HISS+SOC gives a (110)-oriented film of MgSbSe2Br (~11 Å thick, indexed on the ordered crystal's axes, outermost Br replaced by Cl) an electron affinity of 4.0 eV.
DFT-r2SCAN gives the (11-20) surface of Sc4C2SSe in P-6m2 (3.4 Å film) an electron affinity of 2.8 eV.
DFT (LDA) predicts that CaPb2Te3(010) in Immm, #71 (slab thickness = 6.4 Å) has an electron affinity of 3.6 eV.
rev-vdW-DF2 gives the (010) surface of Ge6TeSe5 in Cm (5.9 Å film) an electron affinity of 4.4 eV.
DFT-PBEsol predicts that the (001) surface of Ca2WO5 in C2 (10.7 Å film) has an electron affinity of 2.1 eV.
WC gives SnHg3Se4(100) in I-42m, #121 (slab thickness = 15.7 Å) an electron affinity of 4.3 eV.
DFT-PBEsol predicts that orthorhombic CaGeO3 perovskite(001) (slab thickness = 7.9 Å) has an electron affinity of 4.5 eV.
r2SCAN+rVV10 predicts that a sheet of GeO has an electron affinity of 2.9 eV.
DFT (LDA) predicts that the (010) surface of SrTaF7 in P21/m (10.8 Å film) has an electron affinity of 4.4 eV.
DFT-PBEsol predicts that the (010) surface of In4AlPSb4 in Imm2 (11.2 Å film) has an electron affinity of 4.1 eV.
DFT (LDA) gives a free-standing 2D crystal of Sb4STe5 an electron affinity of 4.6 eV.
HISS gives a neutral Br-on-Cl antisite in a sheet of ZrBrCl (36-atom cell) (remark: doubtful) an electron affinity of 2.8 eV.
r2SCAN+rVV10 gives Cs2NaFeCl6 double perovskite(110) in Fm-3m, #225 (slab thickness = 7.3 Å) an electron affinity of 5.0 eV.
r2SCAN+rVV10 gives a free-standing 2D crystal of lizardite-1T (Mg3H4Si2O9) (layer count 1) (remark: doubtful) an electron affinity of 0.6 eV.
DFT-PBEsol gives CsCaSbBr6(11-20) in P312, #149 (slab thickness = 3.7 Å) an electron affinity of 4.0 eV.
AM05 predicts that Cs2SnBr4I2(100) in I4/mmm, #139 (slab thickness = 4.0 Å) has an electron affinity of 4.4 eV.